DFT results

[RPBE//rev-vdW-DF2] AlH2(Me-amd) adsorbed on Al/Cu-terminated θ-CuAl2(101), Me-amd: N,N'-dimethylacetamidinate (remark: the same calculation in rev-vdW-DF2 missed its lab check): adsorption energy ΔE_ads (exothermic negative) = -0.24 eV, energy of formation from Al(s), CH4(g), NH3(g) and H2(g) = 4.74 eV
[r2SCAN-D4//ωB97X-D3(BJ)] reactant complex of the gas-phase protolysis Pt(CH3)Cp(OH)2 + H2O → PtCp(OH)3 + CH4, multiplicity = 1 (remark: not checked against measurements): enthalpy relative to the separated reactants at 298 K = -46.0 kJ/mol
[r2SCAN meta-GGA] a-InZnO (In:Zn = 5:1), O atom (bonded to 3 In at 2.05 to 2.18 Å), quenched, defect-free, sample ID 4 (remark: such values missed their lab check; a learned potential made the glass): ¹⁷O C_Q = 5.85 MHz, quadrupolar asymmetry = 0.56
[r2SCAN+rVV10] hydroxylated rutile SnO2(110), with 4.7 terminal OH and 4.7 bridging OH per nm², surface O atom (bonded to 2 Sn, and to Zn of the adsorbate; 0.7 Å below the adsorbate-free surface's top heavy atom) beside the adsorbed product of the step O-ZnEt* + H2O → O-Zn(OH)* + C2H6 (earlier: ZnEt2 binds at O-H and loses Et as C2H6), coverage 0.78 per nm² (remark: the product may have lower forms): r(O-Sn) = 2.06 angstrom, length of the O-Zn bond to the adsorbed species = 1.90 angstrom